{"compound": "SnTi2P", "space_group": "R3m", "method": "DFT (r2SCAN)", "real part of the dielectric function at 633 nm": 5.2, "dielectric loss factor ε″ at 633 nm wavelength": 22}